Calculations on the (Sr$_{\mathrm{Hf}}$–C$_{\mathrm{O}}$) defect complex in HfZrO$_4$ (space group No. 7) (polar orthorhombic, layer-by-layer Hf/Zr ordering on (001), defect charge 0, O site (nearest neighbors: 2 Zr at 2.04–2.16 Å, 1 Hf at 2.13 Å)) with DFT (r2SCAN) (remark: such values missed their lab check) yield an initial-state ΔBE(O 1s) vs. defect-free crystal (single atom at r = 3.0 Å from defect center) of 0.11 eV, an initial-state ΔBE(O 1s) vs. defect-free crystal (single atom at r = 3.1 Å from defect center) of -0.60 eV, an initial-state ΔBE(O 1s) vs. defect-free crystal (single atom at r = 3.3 Å from defect center) of 0.05 eV, an initial-state ΔBE(O 1s) vs. defect-free crystal (single atom at r = 3.7 Å from defect center) of -0.50 eV, an initial-state ΔBE(O 1s) vs. defect-free crystal (single atom at r = 3.8 Å from defect center) of 0.00 eV and an initial-state ΔBE(O 1s) vs. defect-free crystal (single atom at r = 4.1 Å from defect center) of -0.26 eV. With DFT (r2SCAN), we obtain for Ga on Al's site next to a vacancy of O in alpha-Al2O3 (space group R-3c) (charge -2) (remark: such values missed their lab check) an oxygen 1s initial-state core-level shift (CLS) in binding energy with respect to the pristine crystal, for the one atom with the lower value among 2 inequivalent types 2.0 Å from the center of the defect of -1.05 eV, an initial-state O 1s core-level binding energy shift relative to the pristine crystal for an atom 2.0 Å from the defect center (higher value of 2 inequivalent site types at that distance) of -0.83 eV, an initial-state ΔBE(O 1s) vs. defect-free crystal (single atom at r = 2.2 Å from defect center) of -1.87 eV, an initial-state ΔBE(O 1s) vs. defect-free crystal (single atom at r = 2.5 Å from defect center) of -2.18 eV, an initial-state ΔBE(O 1s) vs. defect-free crystal (single atom at r = 2.6 Å from defect center) of -1.87 eV and an oxygen 1s initial-state core-level shift (CLS) in binding energy with respect to the pristine crystal, for the one atom with the lower value among 2 inequivalent types 3.1 Å from the center of the defect of -1.13 eV.